SevenNet-l3i5 (machine-learned potential) run on ZnHg2CdTe4 (I-4, no. 82), +1.6% isotropic strain within the (001) plane finished: energy relative to the unstrained cell = 1.901 meV/atom, mean in-plane stress, positive in tension = 0.543 GPa
PET-OMAD-S (machine-learned potential) run on MoGe2 (P6222), -1.5% biaxial strain in the (0001) plane finished: energy relative to the unstrained cell = 6.613 meV/atom, mean in-plane stress, positive in tension = -4.936 GPa
BEEF-vdW run on beta-CdUO4, +0.8% strain applied along the [001] axis finished: energy relative to the unstrained cell = 0.648 meV/atom, uniaxial stress, positive in tension = 1.763 GPa
PBEsol run on GaNiHf (P-62m, no. 189), +3% strain applied along the [0001] axis (remark: doubtful: the k-mesh, or the interpolation on it, may be too coarse) finished: energy relative to the unstrained cell = 4.308 meV/atom, uniaxial stress, positive in tension = 1.895 GPa